a two-dimensional SnSe monolayer with the SnS-type lattice (zigzag lattice constant changed by -2%, armchair unchanged, internal coordinates relaxed from a polar input structure) was studied in HSE06 on r²SCAN+rVV10 geometries (remark: not checked against measurements), where its valence band maximum relative to the vacuum above (at 0.78 of the way from Γ to X) equals -4.621 eV and its conduction band minimum relative to the vacuum above (at 0.80 of the way from Γ to Y) equals -3.191 eV. An O atom (bonded to 3 In at 2.03 to 2.13 Å) in amorphous In-Ga oxide (In:Ga = 3:1) (defect-free, quenched sample 3) was studied in HSE06 on r²SCAN geometries (remark: such values missed their lab check; a learned potential made the glass), where its quadrupole coupling C_Q of ¹⁷O equals 4.77 MHz. Within B2GP-PLYP-D3(BJ)//ωB97X-D3(BJ), the dissociative (e,2e) reaction of gas-phase SO2I2 leading to neutral SOI2 and the O⁺ ion (remark: not checked against measurements) is found to have a thermochemical threshold energy at 0 K of 17.55 eV. Within CCSD(T)//ωB97X-D3(BJ), the gas-phase dissociation AlHPh → AlH + Ph (remark: not checked against measurements) is found to have a bond dissociation energy at 0 K of 2.41 eV.